Computed values

When the (10-11) surface of D024 ZrPt3 (P63/mmc) (ending in 2 Pt over ZrPt3) is calculated with r2SCAN meta-GGA, the work function is 5.00 eV.

When the (100) surface of TaFeAs (Pnma) (ending in Ta over Ta) is calculated with r2SCAN meta-GGA, the work function is 4.23 eV.

When a (001)-oriented CePdGa6 surface (P4/mmm, #123) (terminated by a half layer of Ce over Ga) is calculated with r2SCAN meta-GGA, the work function is 3.44 eV.

We ran r2SCAN meta-GGA on a (110)-oriented pyrite iron disulphide surface (Pa-3, #205) (terminated by S over Fe2S2) and found that its work function is 5.24 eV.

When a (001)-oriented La2Ni5C3 surface (P4/mbm, #127) (terminated by La2Ni over Ni4C3) is calculated with r2SCAN meta-GGA, the work function is 3.20 eV.

When a (001)-oriented CoGa2Al surface (Cmcm, #63) (terminated by Ga over CoAl) is calculated with r2SCAN meta-GGA, the work function is 4.14 eV.

We ran r2SCAN meta-GGA on the (021) surface of Zr3RuO (Cmcm) (ending in Zr over O) and found that its work function is 3.14 eV.

When a (20-1)-oriented Ca2Fe2Ge2C surface (C2/m, #12) (terminated by Ge over Fe) is calculated with r2SCAN meta-GGA, the work function is 4.76 eV.

We ran r2SCAN meta-GGA on a (01-12)-oriented mu-Ta7Fe6 surface (terminated by Ta over Ta and Fe) and found that its work function is 3.74 eV.

We ran r2SCAN meta-GGA on a (0001)-oriented NdAu3Al7 surface (R-3c, #167) (terminated by a half layer of Nd over 3 Al) and found that its work function is 3.87 eV.

We ran r2SCAN meta-GGA on a (10-10)-oriented ScAgGe surface (P-62m, #189) (terminated by a half layer of ScAgGe over Ag) and found that its work function is 3.95 eV.

We ran r2SCAN meta-GGA on a (111)-oriented Sc3MgO surface (Pm-3m, #221) (terminated by Sc3Mg over O) and found that its work function is 3.98 eV.